DFT results

Within GGA-PBEsol, HgAs2O6 (P-31m) is found to have a theoretical smallest direct gap of 1.420 eV. TiCrCSi (R3m) (-1.5% uniaxial deformation along [0001]) was studied in LDA, where its electronic DOS in a window of about ±0.2 eV centered on the Fermi energy equals 0.909 states/eV per atom and its ⟨vF⟩ equals 2.289 10⁵ m/s.